Simulation summary

[DFT-PBEsol] tetragonal Sn3GeO8 (P-4m2, no. 115), external pressure of 2.5 GPa: calculated energy band gap = 1.08 eV
[DFT-HSE06] tetragonal WAl2Cu (P4/mmm, no. 123), cell parameters taken from WPt2Cu: calculated energy band gap = 0.00 eV
[DD-RSH-CAM] ZnP2 (Pna21), on the lattice of HgP2: calculated energy band gap = 2.16 eV; vs experiment: unstrained ZnP2 (β, monoclinic): band gap 1.6 eV (single crystal, exciton series limit, exciton absorption series)
[r2SCAN0] tetragonal HfZrN2O (I4mm, no. 107), external pressure of 3 GPa: calculated energy band gap = 3.93 eV